Calculated properties

PBEsol predicts that cubic chromium diselenide in No. 205 (in the CrS2 lattice) has a lowest optical phonon at the zone centre (negative if imaginary) of 85.91 cm⁻¹.

PBEsol gives InGa2BP4 in R3m (+0.5% biaxial strain in the (0001) plane) a lowest optical phonon at the zone centre (negative if imaginary) of 50.00 cm⁻¹.